SiO$_2$/Al$_{0.25}$Ga$_{0.75}$N system (polar Al$_{0.25}$Ga$_{0.75}$N orientations), Al atom (bonded to 4 N at 1.85 to 1.88 Å; 1.9 Å from the defect's centre; 1.5 Å into the Al0.25Ga0.75N from the interface at the N face (000-1) of Al0.25Ga0.75N) at an N dangling bond (backed by two Ga and one Al) (charge 0; spin moment 1 μB; 1.1 Å into the Al0.25Ga0.75N from the interface at the N face (000-1) of Al0.25Ga0.75N) in a stack by HSE06 (remark: one small model of the interface) => IAO-derived net atomic charge q(Al) in the ground state 1.10 e
Al2O3 on Al0.25Ga0.75N(0001), Al atom (bonded to 4 O at 1.77 to 1.90 Å and 1 F at 1.96 Å; bonded to the added F; 1.8 Å into the amorphous Al2O3 from the interface at the Ga face (0001) of Al0.25Ga0.75N) at a Ga dangling bond (backed by three N) with added F (charge 0; 0.2 Å into the Al0.25Ga0.75N from the interface at the Ga face (0001) of Al0.25Ga0.75N) in a stack by HSE06 (remark: one small model of the interface; the glass has partly ordered) => IAO-derived net atomic charge q(Al) in the ground state 1.34 e
non-crystalline HfO$_2$ layer over a non-crystalline Al$_2$O$_3$ underlayer, Al atom (bonded to 4 O at 1.81 to 2.06 Å; 1.7 Å from the defect's centre; at the interface) at an O vacancy (charge -2; 0.5 Å into the amorphous HfO2 from the interface) in a stack by HSE06 (remark: one small model of the interface; includes a wider rearrangement of the stack) => IAO-derived net atomic charge q(Al) in the ground state 0.88 e